First-principles data

Compound  System  Functional  Remark  E_b to reach the tetragonal phase [meV per formula unit]
Sr-substituted polar orthorhombic Hf0.5Zr0.5O2 with Sr on 6.25% of cation sites and 3.12% of the O sites vacant to compensate it  (001) epitaxial film, biaxial strain of +2%, alloy modelled by one Hf15Zr15Sr2O62 SQS, spatially uniform switching via a tetragonal structure  HSE06 on r2SCAN+rVV10 geometries  not checked against measurements; the tetragonal structure is distorted; the reversed state isn't stable  18.9
Ga-substituted polar orthorhombic Hf0.5Zr0.5O2 with Ga on 12.5% of cation sites and 3.12% of the O sites vacant to compensate it  (111) epitaxial film, biaxial strain of +2%, alloy modelled by one Hf14Zr14Ga4O62 SQS, spatially uniform switching via a tetragonal structure  HSE06 on r2SCAN+rVV10 geometries  not checked against measurements; the polar phase is strongly distorted; the tetragonal structure is distorted; the reversed state isn't stable  9.2
Y–Ge co-doped polar o-phase ZrO2 (Pca2_1) with Y on 12.5% and Ge on 6.25% of cation sites, compensated by vacancies on 3.12% of O sites  unstressed, one Zr26Y4Ge2O62 SQS, uniform polarization inversion, polar → tetragonal → reversed polar  r2SCAN+rVV10  not checked against measurements; the polar phase is strongly distorted; the tetragonal structure is distorted; the reversed state isn't stable  9.5
polar orthorhombic (Pca21) ZrO2 with Al on 6.25% of the cation sites, Si on 3.12% of the cation sites and compensating vacancies on 1.56% of the O sites  stress-free, one quasi-random Zr29Al2SiO63 cell, uniform polarization reversal through the tetragonal structure  HSE06 on r2SCAN+rVV10 geometries  not checked against measurements; the polar phase is strongly distorted; the reversed state isn't stable  3.8